Relaxed structures from a DFT study of Al(C2H5)3 adsorbed on Al-terminated RuAl(100) precovered with 1.9 dmbd per nm²

They can include metastable forms and reference structures, such as a clean host or a free molecule. Learned potentials proposed many of the starting structures, and made any amorphous part.

A slab (Al73C24H45Ru54), relaxed in rev-vdW-DF2 with the first 72 atoms held:
196
Lattice="12.6974 0 0 0 12.6974 0 0 0 30" pbc="T T F"
Al 0 0 6
Al 4.233 0 6
Al 8.465 0 6
Al 2.116 2.116 6
Al 6.349 2.116 6
Al 10.581 2.116 6
Al 0 4.233 6
Al 4.233 4.233 6
Al 8.465 4.233 6
Al 2.116 6.349 6
Al 6.349 6.349 6
Al 10.581 6.349 6
Al 0 8.465 6
Al 4.233 8.465 6
Al 8.465 8.465 6
Al 2.116 10.581 6
Al 6.349 10.581 6
Al 10.581 10.581 6
Ru 2.116 0 7.496
Ru 6.349 0 7.496
Ru 10.581 0 7.496
Ru 0 2.116 7.496
Ru 4.233 2.116 7.496
Ru 8.465 2.116 7.496
Ru 2.116 4.233 7.496
Ru 6.349 4.233 7.496
Ru 10.581 4.233 7.496
Ru 0 6.349 7.496
Ru 4.233 6.349 7.496
Ru 8.465 6.349 7.496
Ru 2.116 8.465 7.496
Ru 6.349 8.465 7.496
Ru 10.581 8.465 7.496
Ru 0 10.581 7.496
Ru 4.233 10.581 7.496
Ru 8.465 10.581 7.496
Al 0 0 8.993
Al 4.233 0 8.993
Al 8.465 0 8.993
Al 2.116 2.116 8.993
Al 6.349 2.116 8.993
Al 10.581 2.116 8.993
Al 0 4.233 8.993
Al 4.233 4.233 8.993
Al 8.465 4.233 8.993
Al 2.116 6.349 8.993
Al 6.349 6.349 8.993
Al 10.581 6.349 8.993
Al 0 8.465 8.993
Al 4.233 8.465 8.993
Al 8.465 8.465 8.993
Al 2.116 10.581 8.993
Al 6.349 10.581 8.993
Al 10.581 10.581 8.993
Ru 2.116 0 10.489
Ru 6.349 0 10.489
Ru 10.581 0 10.489
Ru 0 2.116 10.489
Ru 4.233 2.116 10.489
Ru 8.465 2.116 10.489
Ru 2.116 4.233 10.489
Ru 6.349 4.233 10.489
Ru 10.581 4.233 10.489
Ru 0 6.349 10.489
Ru 4.233 6.349 10.489
Ru 8.465 6.349 10.489
Ru 2.116 8.465 10.489
Ru 6.349 8.465 10.489
Ru 10.581 8.465 10.489
Ru 0 10.581 10.489
Ru 4.233 10.581 10.489
Ru 8.465 10.581 10.489
Al 10.571 6.341 11.943
Al 8.475 0 12.002
Al 12.66 0.003 11.979
Al 2.107 2.13 11.964
Al 6.36 2.103 11.973
Al 10.584 2.083 11.999
Al 0.004 4.236 11.963
Al 4.232 4.23 11.951
Al 8.474 4.22 11.959
Al 6.339 6.335 11.956
Al 2.127 6.361 11.972
Al 4.211 8.476 11.955
Al 8.478 8.472 11.96
Al 12.695 8.474 11.965
Al 2.126 10.575 11.975
Al 6.349 10.585 11.981
Al 10.586 10.611 11.986
Al 4.255 12.693 11.952
Ru 2.148 0.009 13.432
Ru 6.352 8.443 13.447
Ru 4.21 2.095 13.496
Ru 8.487 2.107 13.542
Ru 0.014 2.174 13.527
Ru 2.097 4.228 13.503
Ru 10.627 4.218 13.519
Ru 6.347 4.254 13.519
Ru 4.235 6.349 13.506
Ru 0.014 6.367 13.458
Ru 8.431 6.357 13.495
Ru 10.59 8.448 13.507
Ru 2.076 8.504 13.534
Ru 0.033 10.543 13.529
Ru 4.242 10.61 13.54
Ru 8.445 10.566 13.517
Ru 6.312 12.646 13.577
Ru 10.554 0.024 13.823
Al 0.1 0.01 14.697
Al 6.332 2.121 14.728
Al 4.207 4.22 14.724
Al 8.48 4.244 14.73
Al 10.576 6.335 14.698
Al 4.217 8.48 14.697
Al 2.113 6.369 14.84
Al 10.595 10.491 14.761
Al 4.187 0.011 14.915
Al 8.438 8.446 14.861
Al 8.338 12.665 14.87
Al 2.105 2.105 14.951
Al 10.643 2.237 14.972
Al 0.066 4.352 15.01
Al 6.327 6.378 14.959
Al 0.009 8.408 15.022
Al 6.36 10.45 15.018
Al 2.139 10.657 15.004
Al 10.349 0.202 16.622
C 6.661 9.745 16.947
C 2.126 1.668 16.95
H 11.841 2.653 16.988
H 2.929 4.189 17.035
C 0.333 4.888 17.008
C 6.379 6.71 17.029
C 0.184 7.947 17.049
C 2.079 11.339 16.98
H 1.161 11.946 16.959
H 7.557 12.362 16.973
H 1.173 1.135 17.105
H 8.002 1.358 17.068
H 9.943 4.22 17.051
H 2.85 8.771 17.08
C 7.805 8.782 17.126
C 10.831 2.248 17.171
C 1.507 5.79 17.236
H 5.471 7.305 17.201
H 5.714 9.251 17.214
H 9.173 10.417 17.229
C 8.368 0.344 17.307
C 3.288 0.838 17.328
H 12.089 5.374 17.32
C 1.413 7.176 17.324
C 7.616 7.412 17.309
H 11.967 7.375 17.279
H 4.561 2.584 17.391
H 9.707 6.754 17.372
H 12.092 11.094 17.399
C 3.241 12.15 17.398
H 6.307 5.737 17.537
H 9.982 8.862 17.509
H 2.094 2.571 17.571
H 0.461 3.99 17.635
H 0.167 8.884 17.628
C 9.931 3.353 17.727
C 2.758 5.064 17.681
H 3.673 5.665 17.66
C 9.053 9.423 17.681
H 1.901 10.523 17.694
H 6.803 10.562 17.674
H 5.417 1.091 17.828
H 8.883 3.032 17.835
H 8.5 5.512 17.796
C 2.568 8.003 17.822
C 4.453 1.613 17.903
C 8.737 6.579 17.867
H 4.302 10.352 17.949
C 11.403 11.766 17.938
H 11.059 1.578 18.025
H 3.464 7.431 18.08
C 4.256 11.41 18.224
H 5.269 11.823 18.174
H 10.667 11.089 18.394
H 10.274 3.712 18.713
H 2.626 4.672 18.707
H 2.253 8.552 18.726
C 8.43 0.204 18.845
H 0.217 0.472 18.762
H 8.954 9.576 18.775
H 8.885 6.82 18.935
H 4.273 1.833 18.972
C 12.153 12.449 19.096
H 8.723 11.89 19.159
H 7.448 0.418 19.302
H 9.152 0.906 19.29
H 3.938 11.454 19.283
H 12.677 11.708 19.725
H 11.461 0.296 19.761

A slab (Al73C24H45Ru54), relaxed in rev-vdW-DF2 with the first 72 atoms held:
196
Lattice="12.6974 0 0 0 12.6974 0 0 0 30" pbc="T T F"
Al 0 0 6
Al 4.233 0 6
Al 8.465 0 6
Al 2.116 2.116 6
Al 6.349 2.116 6
Al 10.581 2.116 6
Al 0 4.233 6
Al 4.233 4.233 6
Al 8.465 4.233 6
Al 2.116 6.349 6
Al 6.349 6.349 6
Al 10.581 6.349 6
Al 0 8.465 6
Al 4.233 8.465 6
Al 8.465 8.465 6
Al 2.116 10.581 6
Al 6.349 10.581 6
Al 10.581 10.581 6
Ru 2.116 0 7.496
Ru 6.349 0 7.496
Ru 10.581 0 7.496
Ru 0 2.116 7.496
Ru 4.233 2.116 7.496
Ru 8.465 2.116 7.496
Ru 2.116 4.233 7.496
Ru 6.349 4.233 7.496
Ru 10.581 4.233 7.496
Ru 0 6.349 7.496
Ru 4.233 6.349 7.496
Ru 8.465 6.349 7.496
Ru 2.116 8.465 7.496
Ru 6.349 8.465 7.496
Ru 10.581 8.465 7.496
Ru 0 10.581 7.496
Ru 4.233 10.581 7.496
Ru 8.465 10.581 7.496
Al 0 0 8.993
Al 4.233 0 8.993
Al 8.465 0 8.993
Al 2.116 2.116 8.993
Al 6.349 2.116 8.993
Al 10.581 2.116 8.993
Al 0 4.233 8.993
Al 4.233 4.233 8.993
Al 8.465 4.233 8.993
Al 2.116 6.349 8.993
Al 6.349 6.349 8.993
Al 10.581 6.349 8.993
Al 0 8.465 8.993
Al 4.233 8.465 8.993
Al 8.465 8.465 8.993
Al 2.116 10.581 8.993
Al 6.349 10.581 8.993
Al 10.581 10.581 8.993
Ru 2.116 0 10.489
Ru 6.349 0 10.489
Ru 10.581 0 10.489
Ru 0 2.116 10.489
Ru 4.233 2.116 10.489
Ru 8.465 2.116 10.489
Ru 2.116 4.233 10.489
Ru 6.349 4.233 10.489
Ru 10.581 4.233 10.489
Ru 0 6.349 10.489
Ru 4.233 6.349 10.489
Ru 8.465 6.349 10.489
Ru 2.116 8.465 10.489
Ru 6.349 8.465 10.489
Ru 10.581 8.465 10.489
Ru 0 10.581 10.489
Ru 4.233 10.581 10.489
Ru 8.465 10.581 10.489
Al 4.247 0 11.942
Al 10.555 6.342 11.941
Al 12.658 0.005 11.974
Al 2.103 2.133 11.966
Al 6.356 2.113 11.955
Al 10.583 2.083 11.991
Al 0.012 4.23 11.963
Al 4.224 4.235 11.951
Al 8.478 4.235 11.958
Al 2.13 6.356 11.977
Al 6.337 6.354 11.964
Al 0.012 8.471 11.962
Al 4.247 8.468 11.97
Al 8.466 8.473 11.975
Al 2.111 10.57 11.962
Al 6.35 10.556 11.968
Al 10.582 10.613 11.979
Al 8.481 12.691 11.999
Ru 2.139 0.009 13.428
Ru 4.202 2.1 13.496
Ru 8.471 2.103 13.548
Ru 0.015 2.171 13.542
Ru 2.095 4.221 13.525
Ru 10.621 4.226 13.491
Ru 6.356 4.254 13.48
Ru 0.01 6.362 13.451
Ru 4.235 6.352 13.51
Ru 2.098 8.495 13.541
Ru 10.599 8.453 13.474
Ru 0.034 10.539 13.521
Ru 4.201 10.602 13.497
Ru 8.459 10.558 13.535
Ru 6.318 12.69 13.52
Ru 8.404 6.393 13.552
Ru 6.412 8.39 13.596
Ru 10.543 0.017 13.786
Al 0.086 0.003 14.685
Al 6.322 2.145 14.722
Al 4.215 4.218 14.717
Al 8.492 4.25 14.719
Al 10.572 6.337 14.679
Al 4.235 8.483 14.726
Al 6.316 10.539 14.731
Al 2.104 6.361 14.848
Al 10.619 10.498 14.759
Al 4.187 0.005 14.873
Al 10.618 2.223 14.89
Al 8.332 12.659 14.892
Al 2.104 2.083 14.982
Al 0.044 4.338 15.008
Al 0.014 8.398 15.01
Al 2.118 10.651 15.001
Al 6.276 6.253 15.081
Al 8.578 8.485 15.068
Al 10.317 0.183 16.618
H 11.009 3.026 16.733
H 7.34 12.606 16.718
C 2.195 1.604 16.994
H 8.427 4.511 16.992
C 0.219 4.856 17.016
C 0.174 7.927 17.025
C 2.185 11.294 16.976
H 2.947 4.223 17.075
H 5.657 8.487 17.09
H 2.768 8.723 17.063
H 12.095 11.043 17.089
H 1.266 11.886 17.095
C 8.278 0.227 17.229
H 1.264 1.046 17.183
C 6.116 5.876 17.166
C 8.949 8.431 17.156
C 3.392 0.799 17.291
C 10.94 2.055 17.278
H 4.649 2.559 17.314
H 11.968 5.365 17.271
C 1.401 5.717 17.306
C 1.375 7.108 17.315
H 11.939 7.394 17.277
H 9.862 7.842 17.304
C 3.392 12.108 17.266
H 8.118 1.31 17.37
H 5.994 4.812 17.414
C 7.452 6.415 17.433
H 4.562 10.317 17.354
H 12.009 1.833 17.451
H 9.562 5.797 17.505
C 7.686 7.781 17.478
H 2.173 2.508 17.61
H 0.279 3.938 17.623
C 8.543 5.411 17.64
H 5.28 6.456 17.568
H 0.198 8.864 17.604
H 9.074 9.425 17.6
H 6.81 9.748 17.566
H 5.535 1.072 17.73
C 6.526 8.7 17.734
H 2.119 10.462 17.69
C 11.296 11.49 17.706
H 5.524 11.772 17.691
C 4.567 1.584 17.824
C 2.594 4.954 17.824
C 2.559 7.915 17.782
C 4.538 11.308 17.825
H 3.483 7.345 17.917
H 10.598 10.651 17.883
H 3.451 5.568 18.108
H 9.208 2.664 18.501
H 8.323 11.113 18.481
C 10.276 2.427 18.618
C 8.237 12.203 18.592
H 2.293 4.37 18.711
H 8.469 5.007 18.669
H 2.318 8.405 18.743
H 6.182 8.607 18.781
H 4.408 1.8 18.897
H 4.392 11.147 18.91
H 12.593 0.066 18.959
H 10.759 3.311 19.067
C 11.912 11.903 19.057
H 7.292 12.406 19.125
H 10.353 1.61 19.348
H 9.053 12.522 19.253
H 12.499 11.081 19.5
H 11.143 12.18 19.794

A slab (Al73C24H45Ru54), relaxed in rev-vdW-DF2 with the first 72 atoms held:
196
Lattice="12.6974 0 0 0 12.6974 0 0 0 30" pbc="T T F"
Al 0 0 6
Al 4.233 0 6
Al 8.465 0 6
Al 2.116 2.116 6
Al 6.349 2.116 6
Al 10.581 2.116 6
Al 0 4.233 6
Al 4.233 4.233 6
Al 8.465 4.233 6
Al 2.116 6.349 6
Al 6.349 6.349 6
Al 10.581 6.349 6
Al 0 8.465 6
Al 4.233 8.465 6
Al 8.465 8.465 6
Al 2.116 10.581 6
Al 6.349 10.581 6
Al 10.581 10.581 6
Ru 2.116 0 7.496
Ru 6.349 0 7.496
Ru 10.581 0 7.496
Ru 0 2.116 7.496
Ru 4.233 2.116 7.496
Ru 8.465 2.116 7.496
Ru 2.116 4.233 7.496
Ru 6.349 4.233 7.496
Ru 10.581 4.233 7.496
Ru 0 6.349 7.496
Ru 4.233 6.349 7.496
Ru 8.465 6.349 7.496
Ru 2.116 8.465 7.496
Ru 6.349 8.465 7.496
Ru 10.581 8.465 7.496
Ru 0 10.581 7.496
Ru 4.233 10.581 7.496
Ru 8.465 10.581 7.496
Al 0 0 8.993
Al 4.233 0 8.993
Al 8.465 0 8.993
Al 2.116 2.116 8.993
Al 6.349 2.116 8.993
Al 10.581 2.116 8.993
Al 0 4.233 8.993
Al 4.233 4.233 8.993
Al 8.465 4.233 8.993
Al 2.116 6.349 8.993
Al 6.349 6.349 8.993
Al 10.581 6.349 8.993
Al 0 8.465 8.993
Al 4.233 8.465 8.993
Al 8.465 8.465 8.993
Al 2.116 10.581 8.993
Al 6.349 10.581 8.993
Al 10.581 10.581 8.993
Ru 2.116 0 10.489
Ru 6.349 0 10.489
Ru 10.581 0 10.489
Ru 0 2.116 10.489
Ru 4.233 2.116 10.489
Ru 8.465 2.116 10.489
Ru 2.116 4.233 10.489
Ru 6.349 4.233 10.489
Ru 10.581 4.233 10.489
Ru 0 6.349 10.489
Ru 4.233 6.349 10.489
Ru 8.465 6.349 10.489
Ru 2.116 8.465 10.489
Ru 6.349 8.465 10.489
Ru 10.581 8.465 10.489
Ru 0 10.581 10.489
Ru 4.233 10.581 10.489
Ru 8.465 10.581 10.489
Al 4.227 4.223 11.944
Al 0.012 0.002 11.97
Al 8.471 0.001 11.976
Al 2.099 2.132 11.97
Al 6.351 2.113 11.953
Al 10.584 2.119 11.974
Al 8.476 4.241 11.956
Al 12.692 4.233 11.97
Al 2.103 6.34 11.973
Al 6.354 6.354 11.964
Al 10.58 6.354 11.989
Al 4.233 8.479 11.965
Al 8.468 8.458 11.964
Al 12.69 8.47 11.973
Al 2.106 10.567 11.958
Al 6.346 10.579 11.962
Al 10.581 10.585 11.972
Al 4.255 12.682 11.971
Ru 2.143 0.008 13.456
Ru 10.633 0.013 13.516
Ru 4.219 2.084 13.493
Ru 8.486 2.108 13.494
Ru 12.673 2.086 13.537
Ru 2.11 4.242 13.526
Ru 10.58 4.202 13.545
Ru 6.353 4.264 13.493
Ru 4.226 6.355 13.469
Ru 2.127 8.43 13.506
Ru 6.327 8.43 13.521
Ru 4.232 10.581 13.539
Ru 8.487 10.597 13.495
Ru 12.649 10.627 13.55
Ru 6.342 12.696 13.546
Ru 8.426 6.35 13.561
Ru 0.025 6.353 13.562
Ru 10.58 8.509 13.556
Al 6.351 2.139 14.715
Al 4.234 4.218 14.696
Al 2.095 10.572 14.703
Al 6.366 10.558 14.736
Al 8.496 0.009 14.841
Al 0.003 4.205 14.771
Al 8.456 4.213 14.765
Al 10.576 6.353 14.758
Al 0.015 8.497 14.774
Al 8.445 8.488 14.757
Al 2.115 2.1 14.858
Al 4.221 8.441 14.882
Al 0.12 0.029 15.021
Al 10.554 2.053 15.024
Al 2.175 6.345 15.016
Al 6.26 6.344 15.024
Al 10.544 10.684 15.031
Al 4.208 12.694 14.992
C 0.819 0.203 16.974
C 3.853 0.163 17.032
C 5.694 6.392 17.025
C 2.612 6.511 17.024
C 10.202 11.204 17.044
C 10.269 1.623 17.054
H 1.394 11.971 17.137
C 1.665 1.417 17.22
H 12.649 2.744 17.219
H 5.139 5.454 17.194
C 9.02 12.11 17.227
C 9.065 0.804 17.27
C 3.056 1.369 17.3
H 4.854 2.566 17.312
H 3.083 5.558 17.314
H 10.921 6.39 17.319
C 4.889 7.603 17.32
C 3.499 7.669 17.304
H 12.007 8.68 17.318
H 1.811 9.022 17.321
H 7.781 10.363 17.265
H 3.331 11.93 17.304
H 6.833 11.863 17.311
H 11.182 1.099 17.353
H 6.891 1.15 17.401
H 7.899 2.622 17.388
H 11.151 11.625 17.413
H 6.741 8.664 17.499
H 9.988 10.22 17.509
H 4.814 0.201 17.569
H 10.202 2.574 17.608
H 3.385 3.521 17.622
H 1.665 6.611 17.581
H 9.662 7.626 17.568
H 5.332 9.743 17.632
H 0.01 0.195 17.72
C 7.85 1.577 17.732
H 1.45 3.557 17.725
H 6.6 6.371 17.655
H 3.345 9.824 17.746
C 7.764 11.389 17.655
C 3.861 2.546 17.789
C 0.899 2.608 17.764
C 2.778 8.888 17.834
C 5.711 8.74 17.875
C 10.575 7.191 18.012
C 11.648 8.246 18.28
H 12.542 7.771 18.725
H 7.827 1.599 18.838
H 0.628 2.42 18.82
H 7.708 11.316 18.756
H 4.03 2.446 18.877
H 10.264 6.678 18.937
H 2.546 8.743 18.906
H 5.764 8.664 18.977
H 0.551 11.114 19.221
Al 11.084 9.779 19.43
H 11.479 0.277 19.682
H 8.58 9.261 19.68
C 12.486 11.044 20.018
C 9.366 9.559 20.399
C 12.059 12.453 20.462
H 0.226 0.398 20.703
H 8.774 11.662 20.687
H 0.313 10.542 20.857
H 9.497 8.663 21.038
C 8.877 10.73 21.267
H 11.421 12.419 21.357
H 7.899 10.53 21.737
H 9.586 10.948 22.08

A slab (Al73C24H45Ru54), relaxed in rev-vdW-DF2 with the first 72 atoms held:
196
Lattice="12.6974 0 0 0 12.6974 0 0 0 32.5" pbc="T T F"
Al 0 0 6
Al 4.233 0 6
Al 8.465 0 6
Al 2.116 2.116 6
Al 6.349 2.116 6
Al 10.581 2.116 6
Al 0 4.233 6
Al 4.233 4.233 6
Al 8.465 4.233 6
Al 2.116 6.349 6
Al 6.349 6.349 6
Al 10.581 6.349 6
Al 0 8.465 6
Al 4.233 8.465 6
Al 8.465 8.465 6
Al 2.116 10.581 6
Al 6.349 10.581 6
Al 10.581 10.581 6
Ru 2.116 0 7.496
Ru 6.349 0 7.496
Ru 10.581 0 7.496
Ru 0 2.116 7.496
Ru 4.233 2.116 7.496
Ru 8.465 2.116 7.496
Ru 2.116 4.233 7.496
Ru 6.349 4.233 7.496
Ru 10.581 4.233 7.496
Ru 0 6.349 7.496
Ru 4.233 6.349 7.496
Ru 8.465 6.349 7.496
Ru 2.116 8.465 7.496
Ru 6.349 8.465 7.496
Ru 10.581 8.465 7.496
Ru 0 10.581 7.496
Ru 4.233 10.581 7.496
Ru 8.465 10.581 7.496
Al 0 0 8.993
Al 4.233 0 8.993
Al 8.465 0 8.993
Al 2.116 2.116 8.993
Al 6.349 2.116 8.993
Al 10.581 2.116 8.993
Al 0 4.233 8.993
Al 4.233 4.233 8.993
Al 8.465 4.233 8.993
Al 2.116 6.349 8.993
Al 6.349 6.349 8.993
Al 10.581 6.349 8.993
Al 0 8.465 8.993
Al 4.233 8.465 8.993
Al 8.465 8.465 8.993
Al 2.116 10.581 8.993
Al 6.349 10.581 8.993
Al 10.581 10.581 8.993
Ru 2.116 0 10.489
Ru 6.349 0 10.489
Ru 10.581 0 10.489
Ru 0 2.116 10.489
Ru 4.233 2.116 10.489
Ru 8.465 2.116 10.489
Ru 2.116 4.233 10.489
Ru 6.349 4.233 10.489
Ru 10.581 4.233 10.489
Ru 0 6.349 10.489
Ru 4.233 6.349 10.489
Ru 8.465 6.349 10.489
Ru 2.116 8.465 10.489
Ru 6.349 8.465 10.489
Ru 10.581 8.465 10.489
Ru 0 10.581 10.489
Ru 4.233 10.581 10.489
Ru 8.465 10.581 10.489
Al 4.228 4.223 11.945
Al 0.013 0.003 11.972
Al 8.472 -0.001 11.977
Al 2.099 2.13 11.971
Al 6.35 2.113 11.953
Al 10.586 2.117 11.976
Al 8.474 4.243 11.957
Al 12.692 4.231 11.969
Al 2.103 6.339 11.973
Al 6.354 6.353 11.967
Al 10.578 6.355 11.989
Al 4.235 8.479 11.964
Al 8.469 8.46 11.968
Al 12.689 8.473 11.972
Al 2.106 10.569 11.958
Al 6.348 10.579 11.964
Al 10.581 10.583 11.974
Al 4.254 12.681 11.974
Ru 2.141 0.007 13.46
Ru 10.634 0.009 13.515
Ru 4.22 2.085 13.49
Ru 8.484 2.108 13.489
Ru 12.675 2.086 13.54
Ru 2.109 4.239 13.524
Ru 10.579 4.202 13.541
Ru 6.352 4.265 13.5
Ru 4.224 6.355 13.468
Ru 2.129 8.43 13.501
Ru 6.329 8.432 13.521
Ru 4.233 10.58 13.538
Ru 8.49 10.6 13.504
Ru 6.344 12.695 13.546
Ru 0.024 6.352 13.556
Ru 8.424 6.352 13.564
Ru 10.579 8.511 13.56
Ru 12.649 10.633 13.554
Al 6.35 2.137 14.714
Al 4.231 4.218 14.696
Al 2.095 10.573 14.702
Al 6.368 10.559 14.739
Al 0.002 4.204 14.768
Al 8.457 4.212 14.763
Al 10.577 6.353 14.754
Al 0.02 8.5 14.762
Al 8.444 8.491 14.765
Al 8.496 0.013 14.85
Al 2.12 2.099 14.859
Al 4.219 8.441 14.877
Al 0.123 0.037 15.037
Al 10.555 2.05 15.019
Al 2.173 6.339 15.006
Al 6.252 6.35 15.028
Al 4.209 12.693 14.989
Al 10.548 10.684 15.057
C 0.821 0.229 16.999
C 3.857 0.157 17.03
C 10.226 1.648 17.029
C 5.677 6.43 17.023
C 2.594 6.486 17.022
C 10.29 11.24 17.051
C 9.044 0.779 17.243
C 1.684 1.437 17.221
H 5.141 5.485 17.218
H 1.379 11.992 17.186
C 3.074 1.373 17.297
H 7.779 2.532 17.278
H 4.88 2.563 17.286
H 12.653 2.746 17.26
H 3.087 5.54 17.299
C 4.844 7.631 17.302
C 3.454 7.659 17.303
H 1.72 8.954 17.332
H 7.933 10.278 17.337
H 11.216 11.759 17.329
H 3.323 11.931 17.302
C 9.078 12.083 17.252
H 11.142 1.174 17.398
H 6.661 8.753 17.444
H 6.907 11.727 17.45
H 6.861 1.014 17.462
H 4.819 0.183 17.566
H 10.093 2.607 17.556
H 3.42 3.52 17.636
H 1.47 3.597 17.639
H 1.646 6.558 17.581
H 5.223 9.784 17.616
H 0.006 0.252 17.741
C 7.807 1.516 17.706
H 6.58 6.441 17.658
H 3.234 9.815 17.709
H 10.214 10.323 17.661
C 7.882 11.301 17.732
C 3.895 2.541 17.782
C 0.935 2.644 17.755
C 5.64 8.792 17.845
C 2.703 8.861 17.826
H 7.839 1.642 18.805
H 0.726 2.508 18.832
H 7.897 11.219 18.836
H 4.088 2.428 18.865
H 2.503 8.726 18.905
H 5.721 8.713 18.945
H 10.795 3.48 19.932
H 10.944 1.719 20.018
C 10.833 2.627 20.631
H 8.676 2.504 20.908
H 11.757 2.732 21.22
C 9.591 2.553 21.532
H 12.205 12.686 21.454
H 9.47 3.503 22.089
H 6.334 1.777 22.496
C 12.237 12.612 22.551
H 10.406 11.459 22.767
H 0.222 11.783 22.801
H 0.01 0.839 22.92
Al 9.454 1.093 22.862
C 10.836 12.407 23.149
C 6.665 1.947 23.532
H 6.985 2.999 23.591
C 7.796 0.987 23.934
H 7.432 12.639 23.912
H 5.776 1.844 24.175
H 10.91 12.24 24.24
H 8.069 1.151 24.994
